LAK on r2SCAN geometries run on amorphous InGaZnO4, O atom (bonded to 3 Ga and 1 Zn; 2.54 Å from the defect) at interstitial H (charge +1; as a hydroxyl; nearest metals Ga at 2.4 Å, In at 2.6 Å, Ga at 2.8 Å, Ga at 2.9 Å and Zn at 3.0 Å) (remark: such values missed their lab check; a learned potential made the glass; includes a lasting rearrangement of the glass) finished: electric quadrupole coupling constant C_Q of the O-17 nucleus = -1.73 MHz